Calculated properties

CdGeSeTe in R3m by MACE-MPA-0 (machine-learned potential) => average volume per atom 26.7 Å³/atom